Computed values

Compound, Symmetry, Case, Functional, Remark, Result
rhombohedral ordered Si0.5Ge0.5, #166, ε_biax = +3% in the (10-10) plane, DFT-HSE06, "doubtful: the step to a band edge, which was taken from another method's bands, may not hold here", calculated smallest direct gap 0.673 eV
MoBiI, P-6m2, -, DFT (LDA), doubtful: it includes the strain energy of another functional's geometry, energy of formation 0.24 eV per atom
orthorhombic FeCo3, #25, ε_biax = -3% in the (010) plane, DFT (LDA), -, density of states within about 0.2 eV of the Fermi level 1.085 states/eV per atom; mean Fermi velocity 2.371 10⁵ m/s; spin polarisation near the Fermi level -70.38 %; largest spin moment on one atom 2.551 μB
tetragonal Pb2SnTiO6, #123, -, MACE-MPA-0+D3(BJ) (machine-learned potential), without LO-TO splitting, top optical phonon 728 cm⁻¹
marcasite-type osmium diphosphide, -, "ε_[100] = +2%, uniaxial", DFT-PBEsol, -, longest distance from Os to its first shell of neighbours 2.388 Å; mean transverse strain -0.543 %
orthorhombic Fe5Co4Ni, #65, ε_biax = +1.6% in the (001) plane, RPBE, -, density of states within about 0.2 eV of the Fermi level 0.894 states/eV per atom; spin polarisation near the Fermi level -70.07 %; largest spin moment on one atom 2.781 μB
orthorhombic PbZnO2, #51, -, DFT-HSE06, -, calculated band gap 2.07 eV
monoclinic InCu7O4, #12, -, DFT-PBE, -, mean electron mass 0.21 electron masses
trigonal Co3V4Sn4, #156, -, DFT-PBEsol, doubtful, density of states within about 0.4 eV of the Fermi level 1.078 states/eV per atom; spin polarisation near the Fermi level -19.68 %; largest spin moment on one atom 1.179 μB
trigonal HgPbSe2, #156, -, DFT (LDA), without LO-TO splitting, top optical phonon 177 cm⁻¹
In2GaAs3, Cm, Cm order, PET-OMat-S (machine-learned potential), -, energy relative to the Imm2 order 6.166 meV/atom
hexagonal ordered WS1.5Te0.5, #187, "P3m1 configuration, 15% heteroatomic pairs", PBE+D3(BJ), -, density 8.674 g/cm³; mean distance to the nearest neighbour 2.490 Å; lattice constant a 3.229 Å; lattice constant c 25.09 Å
LaYAl2O6, R32, +3.6% uniaxial strain along [11-20], r2SCAN+D3(BJ), -, "uniaxial stress, positive in tension 11.00 GPa"
La2Ni4Zn3Ge3, P6/mmm, -2.4% biaxial strain in the (0001) plane, DFT-PBEsol, -, lattice constant a 5.154 Å; lattice constant c 8.115 Å; density 8.242 g/cm³; mean distance to the nearest neighbour 2.588 Å; shortest distance from Zn to its first shell of neighbours 2.530 Å; longest distance from Zn to its first shell of neighbours 2.577 Å
ZrTiN2O, Cc, -1% biaxial strain in the (001) plane, DFT-r2SCAN, -, hole mass (harmonic mean over directions) 1.561 m_e
tetragonal ordered Mg0.5Cd0.5GeO2, #99, -, r2SCAN+rVV10, -, mean electron mass 0.51 electron masses